## amorphous Al₂O₃ with 7.2×10¹⁴ OH/cm², reaction Mo(CO)6 → Mo(CO)5* + CO at a full inhibitor layer of butanoic acid (bound by nPrCOOH + OH* → C4H7O2* + H2O; 4.5 per nm²), less one molecule per cell,, surface cell area 1.11 nm²
ωB97M-V//r2SCAN+rVV10 results
remark: not checked against measurements; an unconfirmed saddle; one patch of a glass that a learned potential made; the reference layer relaxed to a lower form; the slab has a lower form
ETS relative to the separated reactants: 0.99 eV
activation barrier relative to the adsorbed state: 1.97 eV

## amorphous SiO₂ with 4.1×10¹⁴ OH/cm², reaction O-H* + MoO2Cl2 → O-MoO2Cl* + HCl at a full inhibitor layer of CF3COOH (bound by CF3COOH + OH* → C2O2F3* + H2O; 3.4 per nm²), less one molecule per cell,, surface cell area 1.45 nm²
rev-vdW-DF2//r2SCAN+rVV10 results
remark: not checked against measurements; one patch of a glass that a learned potential made; the slab has a lower form
ETS relative to the separated reactants: 0.55 eV
activation barrier relative to the adsorbed state: 1.11 eV
ΔE_rxn (separated reactants → adsorbed products): 0.01 eV
reaction energy between isolated reactants and isolated products: 0.34 eV

## bare TiN(100), reaction Ru(tmm)(CO)3 → Ru(tmm)(CO)2* + CO* (Ru(tmm)(CO)3 = tricarbonyl(trimethylenemethane)ruthenium) at a full inhibitor layer of butyltrihydroxysilane (bound by Si(nBu)(OH)3 → SiC4H11O3* + ½ H2; 5.6 per nm²), less one molecule per cell,, 1.78 nm² cell
rev-vdW-DF2//r2SCAN+rVV10 results
remark: not checked against measurements; from a constrained structure, not a true saddle
ETS relative to the separated reactants: 6.81 eV
activation barrier relative to the adsorbed state: 7.36 eV
change in transition-state energy due to the inhibitor (inhibited − uninhibited, most favorable site on each): 7.11 eV

## clean Mo(110), reaction MoCl5 → MoCl4* + Cl* at a full inhibitor layer of butylphosphonic acid (bound by BuPO3H2 → PC4H10O3* + ½ H2; 5.9 per nm²), surface cell area 1.54 nm²
r2SCAN+rVV10 results
remark: not checked against measurements; from a constrained structure, not a true saddle
ETS relative to the separated reactants: 5.88 eV

## amorphous HfO₂ with 6.7×10¹⁴ OH/cm², reaction [C6H5S]* + Hf(NMe2)4 → NMe2* + [C6H5S]Hf(NMe2)3 (Hf(NMe2)4 = tetrakis(dimethylamido)hafnium) at a full inhibitor layer of benzenethiol (bound by PhSH + OH* → C6H5S* + H2O; 4.2 per nm²), less one molecule per cell,, surface cell area 1.19 nm²
HSE06-D3(BJ)//r2SCAN+rVV10 results
remark: not checked against measurements; from a constrained structure, not a true saddle; one patch of a glass that a learned potential made; the true top may be higher
ETS relative to the separated reactants: -0.67 eV
activation barrier relative to the adsorbed state: 0.30 eV

## clean Ru(0001), reaction [C5H14NSi]* + HfCp(NMe2)3 → NMe2* + [C5H14NSi]Hf(C5H5)(NMe2)2* (HfCp(NMe2)3 = (cyclopentadienyl)tris(dimethylamido)hafnium) at a full inhibitor layer of (dimethylamino)trimethylsilane (bound by SiMe3(NMe2) → SiC5H14N* + ½ H2; 1.9 per nm²), surface cell area 1.57 nm²
optB88-vdW//r2SCAN+rVV10 results
remark: not checked against measurements; from a constrained structure, not a true saddle
ETS relative to the separated reactants: 2.25 eV
activation barrier relative to the adsorbed state: 2.80 eV

## amorphous Si₃N₄ with surface densities of 4.3 NH₂ and 4.3 NH per nm², reaction [C4H10N]H* + Ru(EtCp)2 → [C4H10N]Ru(EtCp)* + EtCpH (Ru(EtCp)2 = bis(ethylcyclopentadienyl)ruthenium) at a full inhibitor layer of butylamine (bound by BuNH2 → C4H11N*; 1.7 per nm²), less one molecule per cell,, surface cell area 1.16 nm²
ωB97M-V//r2SCAN+rVV10 results
remark: not checked against measurements; from a constrained structure, not a true saddle; its edge-sharing tetrahedra may be unusually reactive; one patch of a glass that a learned potential made; the slab has a lower form
ETS relative to the separated reactants: 4.02 eV
activation barrier relative to the adsorbed state: 5.21 eV

## clean W(110), reaction [C2H3O2]* + HfCpCl3 → Cl* + [C2H3O2]Hf(C5H5)Cl2* (HfCpCl3 = trichloro(cyclopentadienyl)hafnium) at a full inhibitor layer of acetic acid (bound by AcOH → C2H3O2* + ½ H2; 7.4 per nm²), surface cell area 1.48 nm²
rev-vdW-DF2//r2SCAN+rVV10 results
remark: not checked against measurements; from a constrained structure, not a true saddle
ETS relative to the separated reactants: 4.21 eV
activation barrier relative to the adsorbed state: 4.72 eV